Simulation summary

| Compound | Space group | System | Functional | Remark | Hf-177 isotropic HFCC [MHz] | Axial hyperfine constant b of hafnium-177 with A∥ = a + 2b [MHz] |
|---|---|---|---|---|---|---|
| m-HfO2 | - | N–N complex (NO–NO), charge +1, spin 1/2, on the O site with 3 Hf at a mean 2.08 Å and the O site with 3 Hf at a mean 2.08 Å, about C1 symmetry, nucleus: Hf with 6 O at 2.04 to 2.26 Å and 1 N at 2.19 Å, 3.04 Å from the atom with the most spin | HSE | the isotropic part lacks core polarization | 81.9 | 6.31 |
| HfSiO4 | I41/amd | N on O's site, charge +3, spin 1, about C1 symmetry, nucleus: Hf with 8 O at 2.00 to 2.68 Å, 3.66 Å from the atom with the most spin | DD-PBE0 on HSE06 geometries | this charge is never the stable one; a lower, rearranged state exists; the isotropic part lacks core polarization | 1.55 | 0.46 |